Simulation summary

[PW91] CoAgZn2 (P4/mmm), (001) plane strained biaxially by -1%: lowest q = 0 optical phonon frequency ν_opt (minus sign if imaginary) = 85.19 cm^-1
[DFT-r2SCAN] W6Ir5Pt (Pmm2), at 10 GPa: theoretical bandgap = 0.00 eV